DFT results

r²SCAN predicts that Ti4CrFe2Co (R3m) (remark: doubtful: it includes the strain energy of another functional's geometry) has a formation energy of -0.16 eV atom⁻¹.
In experiments on BiI (C2/m), the formation enthalpy is -0.289 eV/atom (298 K). MACE-MPA-0 (machine-learned potential) gives BiI (No. 216) (remark: doubtful: it includes the strain energy of another functional's geometry) a formation energy of 0.37 eV atom⁻¹.
GGA-PBE predicts that HfSiO<sub>4</sub> (No. 65) (-1.2% equibiaxial strain in (001)) has an E(ε) − E(0) of 4.389 meV per atom and a mean biaxial stress (tension positive) of -5.502 GPa.
AM05 gives a sheet of Sn2SSe (remark: doubtful) an E<sub>vac</sub> − E<sub>VBM</sub> of 4.38 eV.
GGA-PBEsol gives WZrC<sub>2</sub> (No. 156) a crystal density of 9.194 g/cm^3, a mean nearest-neighbor separation of 2.088 angstrom, a length of lattice vector a of 3.612 angstrom, a c-axis lattice parameter of 19.12 angstrom and a Zr-site bond length averaged over the 4 nearest neighbours of 2.162 angstrom.
GGA-PBEsol gives Sc3GaN4 (R-3m) (+1.5% uniaxial strain along [11-20]) (remark: doubtful: the gap is so narrow that the bands may be inverted) a harmonic average of the effective mass of holes over crystal directions of 0.612 m0.
GGA-PBEsol predicts that a two-dimensional crystal of ordered GaTe<sub>0.5</sub>Se<sub>0.5</sub> (uniaxial ΔL/L<sub>0</sub> = -1% along the in-plane direction orthogonal to a shortest lattice vector) (remark: doubtful) has an E<sub>vac</sub> − E<sub>VBM</sub> of 5.32 eV.
PBE+D3(BJ) predicts that hcp Mg (No. 194) (+1.5% equibiaxial strain in (10-10)) has an electronic density of states near the Fermi level (within about 0.2 eV) of 0.402 states/eV per atom, an E(ε) − E(0) of 2.157 meV per atom and a mean biaxial stress (tension positive) of 0.951 GPa.
rev-vdW-DF2 gives TiMoTe<sub>4</sub> (No. 187) (+4.5% [11-20]/[0001] shear strain) an electronic density of states near the Fermi level (within about 0.2 eV) of 0.325 states/eV per atom.
GGA-PBE predicts that HfAgTeSe (No. 160) (at a pressure of 8 GPa) has a volume of 21.9 Å^3/atom.
PET-OMat-S (machine-learned potential) predicts that TiMo2CrB4 (Amm2) (+2% biaxial strain in the (100) plane) has a volume of 10.2 Å^3/atom.
LDA predicts that Sr<sub>2</sub>TiNbO<sub>6</sub> (No. 123) (under biaxial strain of +2.4% in the (100) plane, other dimensions fixed) has a calculated electronic band gap of 0.00 eV.